Computed values

Calculations on an ordered monolayer of the silanetriol C8H20O3Si (O-H* + R-Si(OH)3 → O-Si(OH)2R* + H2O, R = octyl) on OH-terminated α-Al<sub>2</sub>O<sub>3</sub>(0001) with a bridging OH density of 15.3 nm⁻² (3.41 molecules per nm², 2 per cell) with rev-vdW-DF2 (remark: not checked against measurements; the silanes aren't cross-linked) yield a per-molecule reaction energy ΔE<sub>r</sub> (from the uncoated surface and gaseous reactant, ΔE<sub>r</sub> < 0 favorable) of -0.98 eV and a grafting energy per unit area from the vapour onto the ungrafted surface (negative = favourable) of -3.3 eV/nm².
Calculations on interstitial O in amorphous In-Ga-Zn oxide (In:Ga:Zn = 3:1:1) (at a site where it rests at charge 0 as a peroxide ion, with O bonded to Zn at 2.00 Å, In at 2.19 Å, In at 2.21 Å, and O bonded to In at 2.33 Å, In at 2.42 Å, Zn at 2.50 Å, In at 2.55 Å, Fermi level at the conduction band minimum, against ½O2) with DD-PBE0 (remark: a learned potential made the glass; not checked against measurements, and a related check on crystals missed; one site in one model) yield an energy of formation for charge state 0 of 1.03 eV and an energy of formation for charge state -2 of -1.11 eV.